Crystal	Symmetry	System	Functional	Remark	Result
Mg<sub>2</sub>Zn<sub>2</sub>HfSnO<sub>8</sub>	C2/m	-	r²SCAN+rVV10	-	energy of formation -2.55 eV per atom
FrScO2	I-42d	-	hybrid DFT (HSE06)	-	elastic Debye temperature 191.5 K
PtRhB<sub>2</sub>	I-4m2	at 4.5 GPa	r²SCAN+D3(BJ)+SOC	-	volume 12.9 Å³ per atom
SnPbSeTe	Pmc21	-	optB88-vdW	doubtful: it includes the strain energy of another functional's geometry	energy of formation -0.42 eV per atom